DFT results

AgMg2InTe4 (silver magnesium indium telluride) (#121)
functional: r²SCAN+rVV10
magnetic moment: 0.00 μB per atom

Na2SnF6 (P42/mnm)
functional: r2SCAN meta-GGA
magnetic moment: 0.00 μB per atom

RaMn2As2 (radium manganese arsenide) (#139)
functional: r2SCAN meta-GGA
magnetic moment: 0.00 μB per atom

thallium gallium diselenide (TlGaSe2) (#140)
functional: r2SCAN meta-GGA
magnetic moment: 0.00 μB per atom

intermetallic Zr2NiAl3 (#166)
functional: DFT (PBEsol)
magnetic moment: 0.00 μB per atom

Sr2GeS4 (P21/m)
functional: r2SCAN meta-GGA
magnetic moment: 0.00 μB per atom

monoclinic niobium ditelluride
functional: rev-vdW-DF2
magnetic moment: 0.00 μB per atom

V6CdCu9K2O26 (#6)
functional: r²SCAN+U
remark: the magnetic order is undecided
magnetic moment: 0.02 μB per atom

RbIn5S8 (rubidium indium sulfide) (#12)
functional: HSE06 hybrid DFT
magnetic moment: 0.00 μB per atom

Ru2Hg2O7 pyrochlore
functional: r2SCAN meta-GGA
magnetic moment: 0.00 μB per atom

Ag2Mn2FeP3O12 (#5)
functional: r²SCAN+U
magnetic moment: 0.25 μB per atom

stannite SnHgCu2Se4 (#121)
functional: r2SCAN meta-GGA
magnetic moment: 0.00 μB per atom

intermetallic Sr3Ni4In4 (#217)
functional: r2SCAN meta-GGA
magnetic moment: 0.00 μB per atom

Ca4LiB3N6 (#229)
functional: r2SCAN meta-GGA
magnetic moment: 0.00 μB per atom

ordered MoTe1.5Se0.5 (#156)
functional: r²SCAN+rVV10
magnetic moment: 0.00 μB per atom

intermetallic FeCo2Sn3 (#51)
functional: r2SCAN meta-GGA
magnetic moment: 0.00 μB per atom